With HSE06, we obtain for a neutral Zr vacancy (site 2 of 2) in Zr2TiGeO8 (Cmm2) (24-atom cell) a mean outward relaxation of the nearest neighbours around the defect of 0.184 angstrom and a largest displacement magnitude among host-lattice atoms of 0.626 angstrom.
Calculations on a neutral La vacancy in La2Ni2Zn (Immm) (30-atom cell) with r²SCAN yield a mean outward relaxation of the nearest neighbours around the defect of -0.026 angstrom and a largest displacement magnitude among host-lattice atoms of 0.507 angstrom.
With r²SCAN, we obtain for a neutral Rh-site vacancy in tetragonal Sc₃Rh₂Ag (P4/mmm) (24-atom simulation cell) a mean outward relaxation of the nearest neighbours around the defect of -0.006 angstrom and a largest displacement magnitude among host-lattice atoms of 0.044 angstrom.
Calculations on a neutral Al-site vacancy in tetragonal LaPd₅Al₂ (I4/mmm) (32-atom simulation cell) with r²SCAN yield a mean outward relaxation of the nearest neighbours around the defect of -0.037 angstrom and a largest displacement magnitude among host-lattice atoms of 0.059 angstrom.
Calculations on neutral Ir on the Al site in cubic VIrCoAl (F-43m) (32-atom simulation cell) with r²SCAN yield a mean outward relaxation of the nearest neighbours around the defect of 0.046 angstrom and a largest displacement magnitude among host-lattice atoms of 0.092 angstrom.
Calculations on neutral In on the P site (site 1 of 7) in orthorhombic ordered In₀.₃₇₅Ga₀.₆₂₅P₀.₈₇₅As₀.₁₂₅ (Pmm2) (32-atom simulation cell) with r²SCAN yield a mean outward relaxation of the nearest neighbours around the defect of 0.194 angstrom and a largest displacement magnitude among host-lattice atoms of 0.202 angstrom.
With r²SCAN, we obtain for a neutral Si vacancy (site 2 of 2) in HfTiSi2O8 (P3) (36-atom cell) a mean outward relaxation of the nearest neighbours around the defect of -0.440 angstrom and a largest displacement magnitude among host-lattice atoms of 1.922 angstrom.
Calculations on a neutral O-site vacancy (next to 1 H and 1 S) in gunningite (H₂ZnSO₅) (36-atom simulation cell) with HSE06 yield a mean outward relaxation of the nearest neighbours around the defect of 0.065 angstrom and a largest displacement magnitude among host-lattice atoms of 0.379 angstrom.
With r²SCAN, we obtain for a neutral Pt-site vacancy in cubic Mo₆PtGa (Pm-3) (32-atom simulation cell) a mean outward relaxation of the nearest neighbours around the defect of -0.061 angstrom and a largest displacement magnitude among host-lattice atoms of 0.062 angstrom.
With r²SCAN, we obtain for neutral Ta on the vanadium site in hexagonal TaNb₂VN₄ (P-6m2) (32-atom simulation cell) a mean outward relaxation of the nearest neighbours around the defect of 0.030 angstrom and a largest displacement magnitude among host-lattice atoms of 0.046 angstrom.
With PBEsol, we obtain for a neutral Y-site vacancy (11-fold site) in hexagonal Y₆NiSb₂ (P-62m) (27-atom simulation cell) a mean outward relaxation of the nearest neighbours around the defect of -0.007 angstrom and a largest displacement magnitude among host-lattice atoms of 0.373 angstrom.
With r²SCAN, we obtain for a neutral Ti vacancy (next to 2 Sn and 10 Ti) in Ti8Sn (I4/mmm) (27-atom cell) a mean outward relaxation of the nearest neighbours around the defect of 0.037 angstrom and a largest displacement magnitude among host-lattice atoms of 0.209 angstrom.
Calculations on neutral Co on the Cu site (next to 8 Al, 5 Cu and 1 Ru) in tetragonal Ru₂CoCu₂Al₅ (P4mm) (40-atom simulation cell) with r²SCAN yield a mean outward relaxation of the nearest neighbours around the defect of -0.021 angstrom and a largest displacement magnitude among host-lattice atoms of 0.057 angstrom.
With r²SCAN, we obtain for a neutral Se-site vacancy (site 1 of 7) in rhombohedral MgZn₆Se₇ (R3m) (42-atom simulation cell) a mean outward relaxation of the nearest neighbours around the defect of -0.299 angstrom and a largest displacement magnitude among host-lattice atoms of 0.637 angstrom.
Calculations on a neutral S-site vacancy (site 2 of 6) in trigonal NbSnPtS₆ (P3m1) (36-atom simulation cell) with r2SCAN+rVV10 yield a mean outward relaxation of the nearest neighbours around the defect of -0.120 angstrom and a largest displacement magnitude among host-lattice atoms of 1.191 angstrom.
Calculations on a neutral Ge vacancy (site 1 of 2) in GeSi7 (R3m) (48-atom cell) with r²SCAN yield a mean outward relaxation of the nearest neighbours around the defect of -0.331 angstrom and a largest displacement magnitude among host-lattice atoms of 0.649 angstrom.